crystal, space group, system, theory, remark, result
amorphous In-Ga-Zn-O (In:Ga:Zn = 1:3:6), -, "Zn atom (neighbours O at 1.82, 1.89 and 1.97 Å; nearest metal Ga at 2.81 Å; 2.3 Å from the defect) at an O vacancy (charge +2; the missing O was bonded to 4 Zn; nearest metals Zn at 2.2 Å, Zn at 2.3 Å, Zn at 2.5 Å, Zn at 2.6 Å and Zn at 2.7 Å)", LAK ΔSCF on r2SCAN geometries, "not checked against measurements; a learned potential made the glass; without the cell's charged background, about 0.2 eV higher per unit of positive charge", XPS chemical shift ΔE_b of the Zn 2p level relative to its mean in the defect-free film 1.11 eV
"breaking of the Ti-O bond in a cluster model of TiO2, Ti(OH)3-OTi(OH)3, on reaction with H2SO4 in the aqueous phase", -, "3 more waters included explicitly, 1 mol dm⁻³ etchant with its components already associated, metal first takes up the new ligand", ωB97M-V/SMD//B3LYP-D4, "this method missed its lab check; includes the metal's uptake of water; the metal may hold too few waters; forms with a further bridge, which can be much lower, were left out", "Gibbs energy change ΔG for forming the prereaction complex from the separated reactants at 25 °C -17.9 kJ mol⁻¹; free energy of the Ti–O bond-forming transition state TS1 relative to the isolated reactants at 25 °C 26.4 kJ mol⁻¹; relative Gibbs energy ΔG of the intermediate (bond uncleaved, incoming non-water group bound to the metal, 25 °C, separated reactants as zero) -34.9 kJ mol⁻¹; Gibbs free energy of the product complex relative to the separated reactants at 25 °C -12.4 kJ mol⁻¹"
GaSb, -, Sb-site N, r2SCAN+rVV10 with HSE06 band edges, "an unsure finite-size correction; spin-orbit coupling matters here, and is left out; a charge may not be stable", double acceptor level (-/2-) above E_v 0.66 eV; double acceptor level (-/2-) below E_c 0.22 eV
Co(0001) surface with adsorbed Co(CH3C(O)CHC(CH2)O), -, -, RPBE//rev-vdW-DF2, the same calculation in rev-vdW-DF2 missed its lab check, "ΔE_f [Co(s), CH4(g), H2O(g), H2(g) reference] 7.87 eV"
LaAg2, No. 74, "relaxed using the r2SCAN functional, a the shortest axis and c the longest", PBEsol + Boltzmann transport with a constant mean free path, the same calculation in r2SCAN missed its lab check; a component's sign depends on the scattering that is assumed, "normal Hall coefficient at 295 K (low field along a, negative for n-type conduction) -3.11 ×10⁻¹⁰ m³/C; ordinary R_H (B ∥ b, B → 0, 295 K) 0.394 ×10⁻¹⁰ m³/C; ordinary Hall resistivity per unit field ρ_H/B at 295 K for weak B along c (negative for electron-like conduction) -0.060 ×10⁻¹⁰ m³/C; ordinary Hall effect (OHE) coefficient averaged over orientations at 295 K (weak field, negative for electrons) -0.924 ×10⁻¹⁰ m³/C"
bare W(110), -, "reaction Hf(NMe2)4 → Hf(NMe2)3* + NMe2* (Hf(NMe2)4 = tetrakis(dimethylamido)hafnium) at a full inhibitor layer of benzenethiol (bound by PhSH → C6H5* + S* + ½ H2; 2.0 per nm²), 1.48 nm² cell, gas at 10 Pa", transition-state theory on rev-vdW-DF2//r2SCAN+rVV10, "not checked against measurements; the inhibitors move aside, over an unknown barrier; with estimated vibrations", log10 of the forward rate constant from the adsorbed state (s⁻¹) at 250 °C -4.5
a free-standing (-111) film of 6 cation layers cut from monoclinic (P21/c) HfO2, -, "bare, doped with 1 N for O and 1 F for O per 44 Å² cell, dopants in the outermost cation layer", one-shot HSE06 on r2SCAN+rVV10 orbitals and geometries, not checked against measurements; the k-mesh can miss a band edge, IP (surface near the dopants) 7.15 eV; ionisation potential of the surface furthest from the dopants 7.60 eV; E_EA at the dopant-side face 1.77 eV; electron affinity of the far surface 2.22 eV; computed E_gap (counting any surface states) 5.39 eV
gas-phase dissociation c-Si5H10 → H9Si5 (SMILES [SiH]1[SiH2][SiH2][SiH2][SiH2]1) + H, -, parent molecule: cyclopentasilane, ωB97M-V//ωB97X-D3(BJ), not checked against measurements, bond dissociation energy D_0 3.67 eV
gas-phase electron-impact dissociative ionization ClO + e⁻ → Cl⁺ + O + 2e⁻, -, -, r2SCAN-D4//ωB97X-D3(BJ), not checked against measurements, thermodynamic threshold (T = 0 K) 15.98 eV
rhodium cluster (n = 4) on a bare TiN(111) substrate with an titanium-terminated surface, -, lowest-energy structure lying parallel to the surface, GGA-PBEsol, includes a change of the slab's own moment; the slab's magnetism may be an artefact, "minimum Rh–Rh distance within the cluster 2.89 Å; nearest-neighbour distance to surface Ti 2.35 Å; sum of the Bader charges of the cluster atoms -3.76 e; Hirshfeld net spin population N↑ − N↓ of the cluster 0.0 Bohr magnetons; adhesion energy of the cluster to the support, without cluster relaxation energy (positive = attractive) 23.32 eV"
elementary step CH3C(CH2)OH* → CH3C(CH)OH* + H* at the Al/Rh-terminated (110) surface of RhAl, -, -, harmonic transition-state theory on r2SCAN+rVV10//rev-vdW-DF2, the same calculation in rev-vdW-DF2 missed its lab check on barriers, "log10(k_f/s⁻¹) at 200 °C 9.5; log10(k_f/s⁻¹) at 300 °C 10.0; log10(k_f/s⁻¹) at 400 °C 10.5; log10 of the reverse rate constant in s⁻¹ at 300 °C, per site at unit coverages 8.0; log10 of the probability of reaction per surface impingement from the gas at 300 °C 0.0"
amorphous In-Ga-Zn oxide (In:Ga:Zn = 1:1:2), -, "O atom (bonded to 2 Ga and 2 Zn; to 2 Ga and 1 Zn without the defect; 2.89 Å from the defect) at an O vacancy (charge +2; the missing O was bonded to 2 In and 2 Zn; nearest metals Zn at 1.7 Å, In at 2.6 Å, Ga at 3.0 Å, Zn at 3.1 Å and Zn at 3.2 Å)", HSE06 on r2SCAN geometries, such values missed their lab check; a learned potential made the glass; includes a lasting rearrangement of the glass, ¹⁷O quadrupolar coupling constant C_Q 3.57 MHz